First-principles data

C6H6N2O2Te in P-1, at 1.5 GPa by r2SCAN+D4+SOC (remark: doubtful) -> harmonic average of the effective mass of holes over crystal directions 1.913 m₀
Al2 Ga1 P3 in Cc, uniaxial strain ε = +2% along [100] by r2SCAN+D3(BJ) -> harmonic average of the effective mass of holes over crystal directions 0.328 m₀, ΔE vs. the undeformed cell 3.512 meV per atom, tension-positive uniaxial stress 2.832 GPa
Fe1 Hf2 Pt1 Sb2 in I-42d by AK13 (remark: doubtful) -> harmonic average of the effective mass of holes over crystal directions 1.233 m₀
Hf1 S1 Se5 Sn2 in P3m1, ε = +1.5% along [1-100], all other strain components zero by rev-vdW-DF2 -> harmonic average of the effective mass of holes over crystal directions 0.717 m₀, ΔE vs. the undeformed cell 1.826 meV per atom, tension-positive uniaxial stress 1.579 GPa
Pb2 S4 Si1 in Ama2 by PBEsol -> harmonic average of the effective mass of holes over crystal directions 0.856 m₀
Ir1 O6 Sc3 in R-3 by r2SCAN (remark: doubtful) -> harmonic average of the effective mass of holes over crystal directions 2.348 m₀
Cl4 H2 Si2 in P21/c by HSE06+D3 (remark: doubtful) -> harmonic average of the effective mass of holes over crystal directions 5.987 m₀
W3Se5Te in Cm by GFN1-xTB (tight binding) (remark: doubtful: it relaxed to a cell whose proportions differ from the given one's by over 8%) -> harmonic average of the effective mass of holes over crystal directions 0.903 m₀
Ca1 Cu2 Ge1 S4 in I-42m by rSCAN -> harmonic average of the effective mass of holes over crystal directions 0.898 m₀
AgZnGaS3 in Cm, +2% biaxial strain in the (001) plane, other dimensions held by HSE06 (remark: doubtful) -> harmonic average of the effective mass of holes over crystal directions 1.144 m₀
Mo2VReS8 in Imm2, -1.2% biaxial strain in the (010) plane by rev-vdW-DF2 -> harmonic average of the effective mass of holes over crystal directions 0.981 m₀, ΔE vs. the undeformed cell 4.568 meV per atom, average in-plane normal stress (+ tensile, − compressive) -3.394 GPa
Br1 Cl1 I1 Y1 in P-1, uniaxial strain ε = -0.5% along [010] by rVV10 (remark: doubtful) -> harmonic average of the effective mass of holes over crystal directions 3.689 m₀